Calculated properties

## Zr-Nb-Al compound ZrNbAl6 in No. 123
DFT-r2SCAN results
phonon-limited resistivity at 300 K along the best direction in r2SCAN, with any correction for spin-orbit coupling: 16.23 μΩ cm

## Na2HgGeTe4 in I-4
HSEsol results
calculated least direct gap: 1.72 eV
density: 4.90 g/cm³
energy above competing phases: 51 meV/atom

## orthorhombic CeSrO3
the Bethe-Salpeter equation for an X-ray absorption spectrum (on r²SCAN's bands) results
remark: at one of O's 2 sites
cross-section at the first peak of the O K edge by the Bethe-Salpeter equation: 1.52 Mb

## GaAlCl4 in P21/c
DFT-HSE06 results
volume: 30.6 Å³ per atom